Calculated properties

[one-shot HSE06 on r2SCAN+rVV10 orbitals and geometries] a free-standing (010) film of 6 cation layers cut from polar orthorhombic (Pca21) ZrO2, polar axis c, with 2 × (O added as a peroxide) on each face per 27 Å² cell (remark: not checked against measurements): surface energy (mean of both faces, relative to the crystal and free O2 at 0 K) = 2.07 J/m2, energy relative to the bulk monoclinic (P21/c) phase and free O2 at 0 K = 639.2 meV per cation, energy of the crystal that it was cut from relative to the bulk monoclinic (P21/c) phase = 62.4 meV per cation, energy change from the bare film (per O added as a peroxide, taking up O2, negative if favorable) = 0.268 eV, change in ionisation energy from the bare film (from the bulk band edge, mean of both faces) = 1.66 eV
[r2SCAN+rVV10] self-supporting (010)-cut sheet of orthorhombic HfO2 (polar space group Pmn2_1, No. 31) made up of 4 layers of cations, bare slab, Miller indices for a 3.4 × 5.1 × 3.8 Å cell (remark: not checked against measurements): surface energy (mean of both faces) = 1.30 J/m2, energy relative to the bulk monoclinic (P21/c) phase = 632.7 meV per cation, energy of the crystal that it was cut from relative to the bulk monoclinic (P21/c) phase = 109.9 meV per cation, magnitude of the difference between its faces' vacuum levels = 0.00 eV
[HSE06 on r2SCAN+rVV10 geometries] a free-standing (001) film of 6 cation layers cut from monoclinic (P21/c) Hf0.5Zr0.5O2, Hf and Zr in alternate planes, with 1 × (O replaced by 2 F) on each face per 27 Å² cell (remark: not checked against measurements): surface energy (mean of both faces, relative to the crystal and free HF and H2O at 0 K) = -0.06 J/m2, energy relative to the bulk monoclinic (P21/c) phase and free HF and H2O at 0 K = -17.2 meV per cation, energy of the crystal that it was cut from relative to the bulk monoclinic (P21/c) phase = 0.1 meV per cation, energy change from the bare film (per O replaced by 2 F, taking up HF and giving off H2O, negative if favorable) = -2.662 eV, magnitude of the difference between its faces' vacuum levels = 0.08 eV, change in ionisation energy from the bare film (from the bulk band edge, mean of both faces) = 0.05 eV